Simulation summary

Calculations on rhombohedral InScAl₂N₄ (space group R-3m) with PET-OMAD-S (machine-learned potential) yield a volume of 10 Å³ per atom.
With PBE+D4, we obtain for rhombohedral sodium indate (NaInO₂) (space group R-3m) (-1.5% uniaxial strain along [0001]) a volume of 12 Å³ per atom.